DFT results

## hydroxylated monoclinic HfO2(001), with 7.6 bridging OH per nm², etch step *Hf + *OH + HBr(g) → *Hf-Br + H2O(g) (HBr turning OH into H2O), 1.06 nm² cell
r2SCAN+rVV10 results
length of the Hf–Br bond formed in the reaction, in the product geometry: 2.69 Å